a free-standing (111) film of 5 cation layers cut from polar orthorhombic (Pca21) Hf0.5Zr0.5O2 (polar axis c, Hf and Zr in alternate planes, at +3% biaxial strain, with 1 × (OH⁻ added on the positive face and H⁺ added on the negative face) per 48 Å² cell) was studied in PBEsol on r2SCAN+rVV10 geometries (remark: not checked against measurements), where its ΔE_bulk of the parent crystal at the same strain vs. the strain-free m-phase (P21/c) equals 118.1 meV per cation. Within LDA on r2SCAN+rVV10 geometries, an unsupported 5-cation-layer HfO2 (111) slab cleaved from the cubic Fm-3m phase (at +3% biaxial strain, bare, held to its symmetry) (remark: not checked against measurements) is found to have a ΔE_bulk of the parent crystal at the same strain vs. the strain-free m-phase (P21/c) of 250.2 meV per cation. Within r2SCAN on r2SCAN+rVV10 geometries, a free-standing (100) film of 6 cation layers cut from non-polar orthorhombic (Pbcn) ZrO2 (indexed on a 5.0 × 5.6 × 5.2 Å cell, at +1.5% biaxial strain, bare) (remark: not checked against measurements) is found to have a ΔE_bulk of the parent crystal at the same strain vs. the strain-free m-phase (P21/c) of 122.3 meV per cation.